Calculated properties

formula & space group & case & theory & result \\
\hline
Ca-Ag-Al compound Ca$_{3}$Ag$_{4}$Al$_{7}$ & P$\bar{1}$, triclinic & neutral V$_{Al}$ center (10-fold site), 28-atom cell, from the pure elements & PBEsol & formation energy 1.42 eV \\
Ti-V-Al compound TiVAl$_{2}$ & P4/mmm, tetragonal & Hf$_{Ti}$ center, 1 in 9 & MACE-MPA-0 (machine-learned potential) & substitution energy 0.27 eV \\
(010)-oriented MgAg$_{2}$SiSSe$_{3}$ surface & Cm, monoclinic & 16.2 Å film & PBEsol+D3(BJ) & ionization energy 5.66 eV \\
La2Rh4InSn3 & P-4m2 & - & MS-B86bl & density of states within about 0.4 eV of the Fermi level 0.661 states/eV per atom \\